Computed values

Formula, System, Functional, Remark, "log10 θ_eq of the intact molecule at 250 °C, neglecting reactions"
clean Ru(101̄0), "HfCl4 adsorbed on a full inhibitor layer of (dimethylamino)trimethylsilane (bound by SiMe3(NMe2) → SiC5H14N* + ½ H2; 2.2 per nm²), less one molecule per cell,, surface cell area 0.92 nm², p = 10 Pa", transition-state theory on optB88-vdW//r2SCAN+rVV10, not checked against measurements; its electronic state is in doubt; r2SCAN+rVV10's magnetism here may be an artefact; with estimated vibrations, 0.0